Calculated properties

diamond cubic Si in Fd-3m, interstitial Si, net spin 1 μB at charge +1 and 0 μB at charge 0, in a metastable form at charge 0 by DD-r²SCAN + one-dimensional multiphonon theory with HSE06 coupling (remark: one charge is never the lowest (negative U); one vibration describes it poorly; from an extrapolated curve; such values missed their lab check badly, and real capture can be far faster) → electron capture cross section by direct multiphonon emission at 300 K for the defect in charge state +1 3.7e-15 cm², hole capture cross-section σ$_{p}$ at 300 K via direct multiphonon emission, defect charge q = 0 before capture 1.7e-15 cm²
HCHO* → CH$_{2}$* + O* on acac-precovered Ru(0001) (2.5 acac/nm²), 1.59 nm² cell, acac: acetylacetonate by harmonic transition-state theory on rev-vdW-DF2 (remark: this method missed its lab check on clean surfaces' barriers; the barrier may be too high, as the path starts above the reactants' lowest state) → log10 k$_{f}$(200 °C) in s⁻¹ 4.0, log10 k$_{f}$(300 °C) in s⁻¹ 5.6, log10 k$_{f}$(400 °C) in s⁻¹ 6.7, log10 of the reverse rate constant in s⁻¹ at 300 °C, per site at unit coverages -3.6
nickel monosilicide in Pnma, self-supporting film (orientation (100), thickness 1.28 nm), slab of 20 atomic layers cleaved to leave Si 0.87 Å above the underlying Ni plane on each face, upper face carrying an ordered array of 5.4 N adatoms per nm² by PBEsol on rescaled r²SCAN geometries (remark: partly reconstructed from the ideal cut; functionals differ widely on its moments) → Fermi-level DOS normalized per conductor atom 0.476 states/(eV atom)
diamond(111) fully capped with H (one H per top C, 1.0 ML), etch step (*C)3CH + HCl(g) → (*C)3CCl + H2(g) (HCl replacing H), 0.88 nm² surface cell by transition-state theory on RPBE//r²SCAN+rVV10 (remark: r2SCAN+rVV10 missed its lab check on barriers; the saddle may be that of another motion) → log10 of the forward rate per vacant site (s⁻¹) from the gas at a reactant partial pressure of 1 Torr and 25 °C -40.3, log10 of the forward rate per vacant site (s⁻¹) from the gas at a reactant partial pressure of 1 Torr and 250 °C -20.9, log10 of the forward rate per vacant site (s⁻¹) from the gas at a reactant partial pressure of 1 Torr and 600 °C -10.3
GeS$_{2}$ glass, reaction S-S + CH3OH → S-OCH3 + H-S of one molecule with one S-S bond, at one 2.06 Å bond picked for a low product, with the attacked S bonded to 1 S and 1 Ge, and the leaving S to 1 S and 1 Ge at an angle of 95° to the bond, in the product by r²SCAN+rVV10 (remark: a learned potential made the glass) → S···S separation between the attacked centre and the departing atom 3.47 Å, separation between the S under attack and the incoming molecule's O 1.65 Å, separation between the incoming molecule's O and the transferred H 5.48 Å, d(S_leaving–H_transferred) 1.35 Å
aqueous oxidation of the Ge-Ge bond of Ge(OGeH3)3-GeH3 (a cluster model of germanium under its native oxide) by HO2⁻, extra explicit H2O: 3, etchant: 1 mol/L, reaction type: multistep oxidation by LC-ωPBE-D3(BJ)/SMD//B3LYP-D4 (remark: this method missed its lab check) → G(reactant complex) − G(separated reactants) at 25 °C 16.4 kJ/mol, G(TS1) − G(separated reactants) for Ge–O formation at 25 °C 27.0 kJ/mol, G$_{rel}$ of the intermediate (adduct, 25 °C, separated reactants as reference) 13.5 kJ/mol, relative free energy ΔG of transition state 2 (Ge–O formation with rupture of Ge–Ge and O–O) at 25 °C with the separated reactants taken as zero 106.5 kJ/mol, relative Gibbs energy of the post-reaction complex (25 °C, separated reactants as zero) -358.0 kJ/mol
AlN with dual cation substitution by Mg (37.5%) and Mo (12.5%) in the layered-hexagonal (h-BN-type) phase, layers held planar, σ = 0, single SQS configuration, Al$_{24}$Mg$_{18}$Mo$_{6}$N$_{48}$ by r²SCAN+rVV10 → crystal volume per cation-sublattice site 21.57 Å³, c/a lattice parameter ratio 1.258, net spin moment per supercell from a spin-parallel start -2 Bohr magnetons
orthorhombic Pca2_1 ZrO$_{2}$:Sr (3.12% of cation sites) with compensating vacancies on 1.56% and additional uncompensated vacancies on 1.56% of the O sites, σ = 0, single SQS configuration, Zr$_{31}$SrO$_{62}$ by r²SCAN+rVV10 (remark: not checked against measurements) → direction-averaged clamped-strain static permittivity 25.5, average ion-clamped dielectric constant ε$_{∞}$ 5.18, clamped static relative permittivity along a (long axis) 21.7, strain-clamped static dielectric constant ε$_{bb}$ 26.5, ε$_{cc}$(0) at fixed strain, c being the polar axis 28.4
bare InAs(110), etch step PF3(g) → F (on 1 In) + PF2 (on 1 As) (PF3 breaking its P-F bond), 1.57 nm² cell by transition-state theory on rev-vdW-DF2//r²SCAN+rVV10 (remark: not checked against measurements; the saddle may be that of another motion) → log10 of the forward rate per vacant site (s⁻¹) from the gas at a reactant partial pressure of 1 Torr and 25 °C -3.7, log10 of the forward rate per vacant site (s⁻¹) from the gas at a reactant partial pressure of 1 Torr and 250 °C -1.5, log10 of the forward rate per vacant site (s⁻¹) from the gas at a reactant partial pressure of 1 Torr and 600 °C -0.2, decadic logarithm of the barrier-crossing rate constant in s⁻¹ from the adsorbed state at 25 °C 2.9, decadic logarithm of the barrier-crossing rate constant in s⁻¹ from the adsorbed state at 250 °C 6.8, decadic logarithm of the barrier-crossing rate constant in s⁻¹ from the adsorbed state at 600 °C 8.9
SiHI2 adsorbed on Si-terminated TaSi2(10-12) precovered with 9.2 Cl per nm², 1.53 nm² cell by rev-vdW-DF2 (remark: this method missed its lab check on clean surfaces; the surface itself rearranges; the layer rearranges into a higher form than its reference, and a lower one may exist; the layer has a lower arrangement that the search missed; may include a further rebuilding of the surface; the layer is metastable) → ΔE$_{form}$ with HI, SiH$_{4}$ and H$_{2}$ gases as the energy reference -0.89 eV
the reaction MoBr2* → MoBr* + Br* on Si-terminated tetragonal MoSi2(112) precovered with 12.1 O per nm², 1.24 nm² cell by RPBE//rev-vdW-DF2 (remark: this method puts whole depositions too far uphill; the surface itself rearranges; a bond is so stretched that an adsorbate may be little more than its pieces; the layer rearranges into a higher form than its reference, and a lower one may exist; the layer has a lower arrangement that the search missed; may include a further rebuilding of the surface) → surface reaction energy ΔE, each adsorbate in its own cell -0.77 eV
alpha-aluminium oxide in R$\bar{3}$c, Ir$_{\mathrm{Al}}$ defect, charge -1, spin 1/2, about C1 symmetry, nucleus: Al with 6 O at 1.82 to 2.03 Å, 2.75 Å from the atom with the most spin by DFT-HSE06 → ²⁷Al C$_{Q}$ -2.12 MHz, asymmetry parameter η 0.65, local spin population from Voronoi analysis 0.000 electrons, s-projected spin magnetization within the atom's PAW sphere -0.001 electrons, integrated p spin density inside the atomic PAW sphere -0.001 electrons